First-principles data

InGa3As4 (Amm2)
functional: PET-OMat-S (machine-learned potential)
formation energy: -0.29 eV per atom